First-principles data

amorphous mixed oxide of indium, gallium and zinc in the atomic proportions 4:2:3, In atom (bonded to 5 O at 2.06 to 2.38 Å), quenched structure 4, no defects by r2SCAN (remark: such values missed their lab check, which had only other elements; a learned potential made the glass) → C_Q(¹¹⁵In) 100 MHz, EFG tensor asymmetry 0.58
amorphous In-Ga-Zn oxide (In:Ga:Zn = 1:2:1), In atom (bonded to 6 O; 3.89 Å from the defect) at interstitial H (charge -1; as a hydroxyl; nearest metals Zn at 2.3 Å, Zn at 2.4 Å, Ga at 2.5 Å, In at 2.7 Å and In at 3.0 Å) by r2SCAN (remark: such values missed their lab check, which had only other elements; a learned potential made the glass; metals trap two of the electrons, and in HSE06 such forms are almost never as stable as charge +1; the sign means little, as η is near 1) → C_Q(¹¹⁵In) -225 MHz, EFG tensor asymmetry 0.97
amorphous InGaZnO4, In atom (bonded to 6 O at 2.07 to 2.22 Å), quenched structure 6, no defects by r2SCAN (remark: such values missed their lab check, which had only other elements; a learned potential made the glass) → C_Q(¹¹⁵In) 168 MHz, EFG tensor asymmetry 0.82
amorphous mixed oxide of indium, gallium and zinc in the atomic proportions 4:1:1, In atom (bonded to 5 O; to 4 O without the defect; 3.89 Å from the defect) at an O vacancy holding two H (charge +2; as one H on metal and a hydroxyl; the missing O was bonded to 4 In; nearest metals In at 2.1 Å, In at 2.2 Å, In at 2.3 Å, In at 2.7 Å and In at 3.6 Å) by HSE06 on r2SCAN geometries (remark: such values missed their lab check, which had only other elements; a learned potential made the glass; includes a lasting rearrangement of the glass) → C_Q(¹¹⁵In) 145 MHz
a-InGaO (In:Ga = 1:2), In atom (bonded to 5 O; 3.47 Å from the defect) at interstitial H (charge -1; as H on metal; nearest metals Ga at 1.5 Å, In at 3.0 Å, In at 3.0 Å, Ga at 3.1 Å and Ga at 3.2 Å) by LAK on r2SCAN geometries (remark: such values missed their lab check, which had only other elements; a learned potential made the glass; usually not the lowest form at this charge) → C_Q(¹¹⁵In) -212 MHz
amorphous mixed oxide of indium, gallium and zinc in the atomic proportions 5:1:6, In atom (bonded to 5 O; to 6 O without the defect; 3.45 Å from the defect) at an O vacancy holding one H (charge +1; as H on metal; the missing O was bonded to 1 In, 1 Ga and 1 Zn; nearest metals Zn at 1.8 Å, Ga at 2.0 Å, In at 2.7 Å, Zn at 3.3 Å and Zn at 3.4 Å) by LAK on r2SCAN geometries (remark: such values missed their lab check, which had only other elements; a learned potential made the glass) → C_Q(¹¹⁵In) -208 MHz
amorphous In2O3, In atom (bonded to 6 O; to 5 O without the defect; 3.47 Å from the defect) at an O vacancy (charge +2; the missing O was bonded to 4 In; nearest metals In at 1.9 Å, In at 2.3 Å, In at 2.6 Å, In at 2.8 Å and In at 3.0 Å) by HSE06 on r2SCAN geometries (remark: such values missed their lab check, which had only other elements; a learned potential made the glass) → C_Q(¹¹⁵In) 334 MHz
a-InGaO (In:Ga = 1:1), In atom (bonded to 5 O at 2.12 to 2.26 Å), quenched structure 4, no defects by r2SCAN with semicore states (remark: such values missed their lab check, which had only other elements; a learned potential made the glass) → C_Q(¹¹⁵In) 303 MHz
a-InZnO (In:Zn = 1:1), In atom (bonded to 5 O and 1 H; to 5 O without the defect; 1.93 Å from the defect) at interstitial H (charge -1; as H on metal; nearest metals Zn at 1.8 Å, In at 1.9 Å, Zn at 2.0 Å, Zn at 3.0 Å and In at 3.1 Å) by HSE06 on r2SCAN geometries (remark: such values missed their lab check, which had only other elements; a learned potential made the glass; it may ionize in a larger cell; usually not the lowest form at this charge) → C_Q(¹¹⁵In) -133 MHz
amorphous In-Ga-Zn oxide (In:Ga:Zn = 1:1:4), In atom (bonded to 5 O; 2.64 Å from the defect) at interstitial H (charge -1; as a hydroxyl; nearest metals Ga at 2.5 Å, Zn at 2.6 Å, Zn at 2.6 Å, In at 2.6 Å and Zn at 2.7 Å) by HSE06 on r2SCAN geometries (remark: such values missed their lab check, which had only other elements; a learned potential made the glass; it may ionize in a larger cell; metals trap two of the electrons, and in HSE06 such forms are almost never as stable as charge +1) → C_Q(¹¹⁵In) 182 MHz
amorphous mixed oxide of indium, gallium and zinc in the atomic proportions 2:1:1, In atom (bonded to 5 O; 2.65 Å from the defect) at interstitial H (charge +1; as a hydroxyl; nearest metals In at 2.6 Å, In at 2.7 Å, In at 2.7 Å, Zn at 2.8 Å and Ga at 3.2 Å) by LAK on r2SCAN geometries (remark: such values missed their lab check, which had only other elements; a learned potential made the glass) → C_Q(¹¹⁵In) -100 MHz
amorphous mixed oxide of indium, gallium and zinc in the atomic proportions 3:1:2, In atom (bonded to 5 O; 3.41 Å from the defect) at interstitial H (charge -1; as H on metal; nearest metals Ga at 1.7 Å, In at 1.9 Å, Zn at 2.2 Å, Ga at 3.0 Å and In at 3.4 Å) by HSE06 on r2SCAN geometries (remark: such values missed their lab check, which had only other elements; a learned potential made the glass; the structure isn't a minimum in HSE06; usually not the lowest form at this charge; the sign means little, as η is near 1) → C_Q(¹¹⁵In) 198 MHz